Calculations on the barium aluminum selenide BaAl2Se4 (space group I4/m) with MACE-MPA-0 (machine-learned potential) yield a Voigt–Reuss–Hill shear modulus of 7.89 GPa, an E_Hill of 21.17 GPa, an elastic constant C11 of 36.26 GPa, an elastic constant C12 of 15.46 GPa, an elastic constant C13 of 8.32 GPa and an elastic constant C33 of 65.91 GPa.
With HSEsol, we obtain for Ca2Ru4Ge2AsP (space group Amm2) a calculated Eg of 0.0 eV.
With PBEsol+DMFT, we obtain for niobium(IV) selenide (space group R-3m) a highest long-lived on-site d-electron moment in the paramagnetic (PM) phase of 0.163 Bohr magnetons, a maximum instantaneous local moment of a d shell of 1.706 Bohr magnetons and a quasiparticle mass enhancement factor m*/mb of 1.129.
Calculations on intermetallic HfNiCuIn (space group F-43m) with hybrid DFT (HSE06) yield a D(E) averaged from about 0.2 eV below to about 0.2 eV above EF of 0.289 states/eV per atom, a mean magnitude of the group velocity on the Fermi surface of 5.835 10⁵ m/s, a Voigt–Reuss–Hill shear modulus of 61.81 GPa, an E_Hill of 161.9 GPa, an elastic constant C11 of 191.1 GPa and an elastic constant C12 of 117.1 GPa.